We ran r2SCAN meta-GGA on the (110) surface of Zn2SiO5 (Imm2) (ending in O over ZnO and, on the other side, ending in ZnO over O) and found that its γ_avg is 1.10 J/m² and its average of the principal surface stresses (mean of both faces, tension positive) is -0.3 N/m.
We ran r2SCAN meta-GGA on a pair made of La-site Y and a native O interstitial in A-type La2O3 and found that its E(2+/0) - E_VBM is 0.25 eV and its E(0/2−) - E_VBM is 1.47 eV.
When the (110) surface of Ag2CdSiTeS3 (Cm) (ending in half a plane of Te over Cd, from the bulk band edges) is calculated with r2SCAN meta-GGA, the valence band maximum below the vacuum level is 5.23 eV.
We ran r²SCAN with HSE06 band edges on a N interstitial in hafnon (HfSiO4) (at the defect's most favorable μ limit) and found that its defect formation energy ΔHD,q (q = -2, EF = EV) is 15.04 eV and its defect formation energy ΔHD,q (q = -3, EF = EV) is 19.01 eV.